First-principles data

## 2H-AlP(101̄0) surface, film thickness 10.0 Å
r2SCAN+D4 results
surface formation energy: 1.03 J/m2

## NiMoSi(110) surface in #216, film thickness 9.9 Å
SevenNet-l3i5 (machine-learned potential) results
surface formation energy: 1.98 J/m2

## stumpflite (PtSb), (101̄0) facet, film thickness 11.0 Å
vdW-DF-C09 results
remark: doubtful: it includes the strain energy of another functional's geometry
surface formation energy: 0.99 J/m2

## merenskyite (PdTe₂), (112̄0) facet, film thickness 4.0 Å
GGA-PBEsol results
surface formation energy: 0.61 J/m2

## SnNiTl₂Te₄(100) surface in #121, film thickness 12.5 Å
GGA-PBEsol results
surface formation energy: 0.25 J/m2

## B2 AlRh(110) surface, film thickness 12.7 Å
GGA-PBEsol results
remark: doubtful: it includes the strain energy of another functional's geometry
surface formation energy: 2.09 J/m2

## Pb₂SSe(112̄0) surface in #166, film thickness 8.6 Å
r²SCAN results
remark: doubtful: it includes the strain energy of another functional's geometry
surface formation energy: 0.30 J/m2

## NiCoSi₄(101) surface in #123, film thickness 12.3 Å
PET-OMat-S (machine-learned potential) results
surface formation energy: 1.31 J/m2

## GaIn₂(010) surface in #69, film thickness 4.8 Å
GGA-PBEsol results
surface formation energy: 0.53 J/m2

## PtIr(010) surface in #59, film thickness 11.6 Å
GGA-PBE results
remark: doubtful: it includes the strain energy of another functional's geometry
surface formation energy: 2.34 J/m2

## TlCl(001) surface in #225, film thickness 16.3 Å
GGA-PBE results
surface formation energy: 0.07 J/m2

## PbBa(010) surface in #63, film thickness 19.4 Å
PW91 results
remark: doubtful: it includes the strain energy of another functional's geometry
surface formation energy: 0.26 J/m2